## Ru(CH3)* → Ru(CH2)* + H* on Ru(0001)
RPBE//rev-vdW-DF2 results
remark: this method puts whole depositions too far uphill
reaction energy at infinite separation of the adsorbed species: 0.22 eV

## dissociation step *Mo(CO)2(NO) → *Mo(CO)(NO) + *CO on the (321) facet of Mo
optB88-vdW//rev-vdW-DF2 results
remark: this method puts whole depositions too far uphill
reaction energy at infinite separation of the adsorbed species: -0.12 eV

## amorphous SiO2 surface with an OH density of 4.1 nm⁻², reaction O-[C3H9Si]* + Hf(MeCp)2Me(OMe) → O-Hf(MeCp)2(OMe)* + [C3H9Si]Me (Hf(MeCp)2Me(OMe) = methoxo(methyl)bis(methylcyclopentadienyl)hafnium) at a full inhibitor layer of (dimethylamino)trimethylsilane (bound by SiMe3(NMe2) + H* → SiC3H9* + C2H7N; 2.8 per nm²), less one molecule per cell,, 1.45 nm² cell
optB88-vdW//r2SCAN+rVV10 results
remark: not checked against measurements; a spectator ligand has slipped on or left its metal; one patch of a glass that a learned potential made; the slab has a lower form
reaction energy from the separated reactants to the adsorbed products: 0.16 eV